Formula	Space group	Case	Method	Result
C5 Hf4 Zr1	R-3m, No. 166	-	PET-OMat-S (machine-learned potential)	cell volume per atom 12.6 Å³ per atom
Pd1 S6 Ta2	C2/m, No. 12	-	PBEsol	electronic density of states near the Fermi level (within about 0.2 eV) 0.154 states/eV per atom
As7 Cu9 Eu2 Mn3	Pm, No. 6	-	PBE+U	cell volume per atom 16.4 Å³ per atom
Co4 Fe1 Mn1 Ni2	P3m1, No. 156	+2% biaxial strain parallel to (0001)	PBEsol	lattice constant a 2.502 Å; lattice parameter c 15.77 Å; density 9.005 g/cc; mean NN distance 2.420 Å; distance from manganese to the closest atom in its first coordination shell 2.374 Å; longest Mn bond length in the first coordination shell 2.502 Å